Calculated properties

- InBN2 (P-4m2), -0.75% biaxial strain in the (110) plane: TPSSh calculated smallest valence-to-conduction band gap at the same k-point 1.494 eV
- Br1 H1 I1 Y1 (P6₃mc), uniaxially strained by +1% along [0001]: r²SCAN+D3(BJ) calculated smallest valence-to-conduction band gap at the same k-point 3.703 eV